Calculated properties

| formula | symmetry | case | method | remark | result |
|---|---|---|---|---|---|
| reaction TiCpCl3(g) + 7/4 Si2H6(g) → TiSi2(s) + 3/2 SiCl2(g) + 5/2 C2H4(g) + 11/4 H2(g) | - | - | rev-vdW-DF2 | this method missed its lab check, putting depositions too far uphill | reaction energy (electronic) 2.17 eV; Gibbs reaction energy at 200 °C, all gases at 1 bar each -0.25 eV; Gibbs reaction energy at 300 °C, all gases at 1 bar each -0.77 eV; Gibbs reaction energy at 400 °C, all gases at 1 bar each -1.27 eV |
| DB_Si (Ge2Si back-bond configuration) near the Si0.75Ge0.25(001)/SiO2/HfO2 interface (Si0.75Ge0.25 at the in-plane lattice constant of Si) | - | 0.6 Å into the Si0.75Ge0.25 from interface 4, the lower (001) face of Si0.75Ge0.25 against SiO2, total charge 0, reaction: Si-H + H′2 → Si-H′ + HH′ | r2SCAN+rVV10 | one path at one site in one model; the same calculation in HSE06 missed its lab check | E(initial) w.r.t. isolated passivated site (q = 0) + gas-phase H2 0.21 eV; TS energy vs. isolated neutral passivated site + H2(g) 2.92 eV; final-state energy minus the summed energies of the separate neutral passivated site and gas-phase H2 molecule 0.21 eV |
| two-atom system of uncharged Ag and In in free space | - | ΔE = E_pair − ΣE_atom, lowest electronic state identified | scalar-relativistic Hartree-Fock | not checked against measurements | interatomic potential energy U(r) at r = 2.4 Å 0.139 eV |
| vacancy-compensated In-doped HfO2 (monoclinic, P21/c) with 18.8% In on cation sites and 4.69% vacancies on O sites | - | no applied stress, one SQS realization with cell contents Hf26In6O61 | HSE06 | not checked against measurements | calculated energy band gap (counting any defect levels) 5.06 eV |
| amorphous form of Ga2O3 | - | O atom (bonded to 3 Ga at 1.88 to 1.90 Å) (the highest in coupling of 3 such), undefected host, quenched structure no. 1 | r2SCAN | such values missed their lab check; a learned potential made the glass | ¹⁷O quadrupole coupling C_Q (eQV_zz/h) 6.12 MHz; electric field gradient asymmetry parameter 0.55 |
| individual Pt atom on a substrate-free, vacancy-free h-BN single layer | - | adsorbed state, relaxed | r2SCAN+rVV10 | - | Bader charge of Pt -0.10 e; Hirshfeld magnetic moment of Pt 0.00 Bohr magnetons; net spin magnetization 0 Bohr magnetons; shortest Pt–N distance d_min 2.00 angstrom |
| amorphous indium gallium zinc oxide with an atomic ratio of In:Ga:Zn = 5:1:6 | - | In atom (neighbours O at 2.11, 2.13, 2.16, 2.19 and 2.21 Å; nearest metal Zn at 3.17 Å; 2.5 Å from the defect) at interstitial H (charge +1; as a hydroxyl; nearest metals Zn at 2.5 Å, In at 2.5 Å, Ga at 2.6 Å, Zn at 2.7 Å and Zn at 3.0 Å) | LAK ΔSCF on r2SCAN geometries | not checked against measurements; a learned potential made the glass; includes a lasting rearrangement of the glass; without the cell's charged background, about 0.2 eV higher per unit of positive charge | indium 3d core-level binding energy minus its mean value in the film without defects 0.57 eV |
| ordinary In–O bond in the vicinity of the interface of amorphous Al2O3 on amorphous InGaZnO4 | - | 3.3 Å into the amorphous InGaZnO4 from interface 2, total charge 0, reaction: In-O + H2 → In-H + H-O | r2SCAN | one path at one site in one model; may include a change elsewhere in the stack; not checked against measurements | forward energy barrier 1.01 eV |
| Co | Fm-3m | free-standing 0.73 nm diameter [100] nanowire, 14 atoms per repeat | PBEsol | not checked against measurements | excess energy with respect to bulk at 0 K 1.119 eV/atom; excess energy normalized by the nominal surface area at 0 K 3.16 J/m² |
| the gas-phase reaction Fe(CO)4(NH3) → Fe(CO)3(NH3) + CO | - | - | a collision-limit estimate on r2SCAN-D4//PBE0-D3(BJ) | not checked against measurements; a ground state's spin is unsure | log10(k∞,max/s⁻¹) at 200 °C 3.6; log10(k∞,max/s⁻¹) at 300 °C 6.3; log10(k∞,max/s⁻¹) at 400 °C 8.2 |
| Lu-substituted wurtzite Ga0.75Sc0.25N (4.17% cation-site substitution) | - | no applied stress, one SQS realization with cell contents Ga34Sc12Lu2N48 | HSE06 | the same calculation in r2SCAN+rVV10 missed its lab check | ε∞ perpendicular to c 5.35; ε∞ (E ∥ c) 5.47 |
| YAG (Y3Al5O12) | Ia-3d | Zr on Al's site, on the 16a site with 6 O neighbours at a mean 1.92 Å | DD-RSH-CAM | a lower state may be missing; a charge may not be stable; this method missed its lab check on levels | emission FWHM at 300 K for hole capture in charge state 0 0.75 eV |
| gaseous Mo(NtBu)(NMe2)2 | - | name: (tert-butylimido)bis(dimethylamido)molybdenum | B2GP-PLYP-D3(BJ)//ωB97X-D3(BJ) | not checked against measurements; a ground state's spin is unsure | vertical IE 5.50 eV; adiabatic ionization energy (AIE) 5.48 eV; adiabatic EA 0.40 eV |
| t-phase (P42/nmc) HfO2 with an uncompensated O-vacancy concentration of 3.12% of O sites | - | coherent with the polar phase's (001) plane at 0% biaxial strain, in its own energetically preferred orientation, Hf32O62 simulation cell | r2SCAN | the same calculation in r2SCAN+rVV10 missed its lab check; the tetragonal cell is distorted, and is tetragonal only on average; functionals disagree widely | mean static relative permittivity at constant strain 22.5; static ε^S33 in the film frame, with the fourfold axis in the film plane 24.7; smallest principal value of εr^S (static) 18.8; intermediate principal static κ at fixed strain 22.9; maximum principal static dielectric constant, strain-clamped 25.7 |
| wurtzite GaN with 16.7% Mg and 16.7% Ti on the cation sublattice | - | zero external stress, random alloy modelled by one Ga32Mg8Ti8N48 SQS, no domain walls | r2SCAN+rVV10 | not checked against measurements | piezoelectric tensor component e33 1.15 C/m2; piezoelectric tensor component e31 -0.44 C/m2; piezoelectric tensor component e15 -0.24 C/m2; thin-film piezoelectric stress constant e31,f (clamped) -0.88 C/m2 |
| monoclinic HfO2 | P21/c | S on O's site next to interstitial H, charge +1, at a 3-fold site of O, C1 symmetry, local vibrational mode: the highest of 2, mainly a stretch of O-H | RPBE at r2SCAN's lattice | - | ω_harm 3482 cm⁻¹ |
| Ag atom occupying an Ti site in amorphous TiSi | - | average over sites | PBEsol on r2SCAN geometries | not checked against measurements; a learned potential made the glass; some hops differ from the host atom's; sites were chosen for an easy hop of the host's atom | Eb(solute–V_Ti), neighbouring pair, positive for attraction 0.09 eV |
| gaseous Re(O)Me | - | name: methyloxorhenium | ωB97M-V//ωB97X-D3(BJ) | the singlet is spin-contaminated, so the true gap is probably about twice this | triplet-to-singlet electronic energy change 0.30 eV |
| Nb4CoSi | P4/mcc | r2SCAN structure | r2SCAN + Boltzmann transport with a constant relaxation time | this method missed its lab check on Hall coefficients for a constant mean free path; a component's sign depends on the scattering that is assumed | ordinary RH at 295 K (H ∥ a, low-field limit, negative if electron-like) 2.30 ×10⁻¹⁰ m³/C; low-field ordinary RH (295 K, H ∥ c) 0.417 ×10⁻¹⁰ m³/C; 295 K ordinary Hall coeff. (low field, avg. over directions, − for electrons, + for holes) 1.67 ×10⁻¹⁰ m³/C |
| diplatinum silicide | I4/mmm | Si self-interstitial | RPBE + transition-state theory with r2SCAN vibrations | the same calculation in r2SCAN missed its lab check on diffusion in compounds | log10 D_defect (cm²/s) at 300 °C, in-plane (⊥ c) -11.3 |
| amorphous indium gallium zinc oxide with an atomic ratio of In:Ga:Zn = 2:1:1 | - | O atom (bonded to 3 In; 3.44 Å from the defect) at an O vacancy (charge 0; the missing O was bonded to 1 In, 1 Ga and 1 Zn; nearest metals Ga at 1.5 Å, In at 1.9 Å, Zn at 2.5 Å, Ga at 3.4 Å and Zn at 3.5 Å) | r2SCAN | such values missed their lab check; a learned potential made the glass | ¹⁷O quadrupole coupling C_Q (eQV_zz/h) 4.08 MHz; electric field gradient asymmetry parameter 0.50 |
| tungsten silicide | I4/mmm | off-center substitutional H at the Si site | RPBE | not checked against measurements | ΔEf relative to the most stable H site (W-rich limit set by E_f = 0 for a native defect) 0.00 eV; ΔEf relative to the most stable H site (Si-rich limit set by E_f = 0 for a native defect) 1.66 eV; formation energy above that of the most favorable H site, for chemical potentials at the middle of their allowed range 0.00 eV |
| PtCl4²⁻ ion in water solution | - | square-planar coordination, spin singlet | B3LYP-D4/C-PCM with no outer waters | - | highest ν_harm 303 cm⁻¹ |
| CH3CH2CH2CH3(a) → CH3CH2CH2CH2(a) + H(a) on IrAl(110)-Al/Ir | - | - | RPBE//rev-vdW-DF2 | not checked against measurements | surface reaction energy ΔE, each adsorbate in its own cell 0.19 eV |
| thermal Ir ALD on Ir(111) with (EtCp)Ir(CHD) as the precursor and CH3CH(CH3)OH as the co-reactant | - | doses: 10 Pa for 2 s then 100 Pa for 10 s, with 5 s purges, chd: 1,3-cyclohexadiene | a mean-field microkinetic model on RPBE//rev-vdW-DF2 (worse than guessing on published processes) | this model missed its lab check; the model has no sink for the precursor's carbon, so any that stays limits growth; no growth of Ir; that may be false, as this functional puts deposition too far uphill | net Ir gain per ALD cycle at a substrate temperature of 100 °C 0.00 atoms/nm²; net Ir gain per ALD cycle at a substrate temperature of 200 °C 0.00 atoms/nm²; net Ir gain per ALD cycle at a substrate temperature of 300 °C 0.00 atoms/nm²; net Ir gain per ALD cycle at a substrate temperature of 400 °C 0.00 atoms/nm² |
| 4H-carborundum | - | H interstitial defect complexed with a C vacancy defect, lowest formation energy configuration for each q | r2SCAN | not checked against measurements | lowest principal value of the force dipole tensor at defect charge q = 0 (positive when it dilates the crystal) -11.7 eV; intermediate eigenvalue of the elastic dipole tensor in charge state 0 (positive for lattice expansion) 7.7 eV; maximum eigenvalue of the elastic dipole tensor Pij for q = 0 (positive = expansive) 10.7 eV |
| Si0.5Ge0.5(100)-(2×1), with one H on each dimer atom | - | C atom (in C4F6; bonded to 2 C and F; one of 2 alike) of reacted hexafluorobutadiene (inserted into a surface Ge-Si bond), coverage 0.82 per nm² | r2SCAN on r2SCAN+rVV10 geometries | one random arrangement of the alloy; other products may be lower; less sure, as electrons probably drifted into a level that the hole pulls down | Bader charge on C in the core-hole state, including the charge of the hole -0.50 e; adsorbate's uptake of Bader electrons in response to core ionisation (overstates the charge transfer) 0.32 |
| rutile GeO2 | P42/mnm | Mo on Ge's site, in its lowest form at each charge | HSE06 | the supercell may bias an open shell's anisotropy; not checked against measurements | rate of change of the formation energy with equibiaxial tensile strain in (001), charge +1, Fermi level at the top of the valence band -50 meV/%; slope of defect formation energy vs. tensile strain, uniaxial stress along [100], charge +1, Fermi level at the valence band edge -14 meV/% |
| amorphous In-Ga oxide (In:Ga = 1:5) | - | Ga atom (bonded to 5 O at 1.88 to 2.06 Å), defect-free, quenched sample 1 | HSE06 on r2SCAN geometries | such values missed their lab check; a learned potential made the glass | nuclear quadrupole coupling constant C_Q of ⁷¹Ga -16.1 MHz |
| ZrAu4 | Pnma | r²SCAN geometry, b < a < c setting | LAK + Boltzmann transport with a constant mean free path | the same calculation in r2SCAN missed its lab check | ordinary RH at 295 K (H ∥ a, low-field limit, negative if electron-like) -4.65 ×10⁻¹⁰ m³/C; weak-field ordinary Hall coefficient at 295 K with the magnetic field along the b axis 0.627 ×10⁻¹⁰ m³/C; low-field ordinary RH (295 K, H ∥ c) -0.999 ×10⁻¹⁰ m³/C; 295 K ordinary Hall coeff. (low field, avg. over directions, − for electrons, + for holes) -1.67 ×10⁻¹⁰ m³/C |
| polar orthorhombic Hf0.5Zr0.5O2 whose cation sites are 3.12% Y and 3.12% Ga, with 1.56% of the O sites vacant to compensate | - | no applied stress, one SQS realization with cell contents Hf15Zr15YGaO63 | LDA | - | mean static relative permittivity at constant strain 23.7; low-frequency dielectric constant along [100], the long axis, at constant strain 20.4; κ along b (static, fixed strain) 24.9; static dielectric constant along the polar c axis at fixed strain 26.0 |
| Cd-substituted wurtzite ZnO (41.7% cation-site substitution) | - | fully relaxed, one Zn28Cd20O48 SQS, lowest unconstrained polarization switching pathway found for 48 f.u. | PBEsol | not checked against measurements | activation barrier for ferroelectric switching 47.7 meV per formula unit |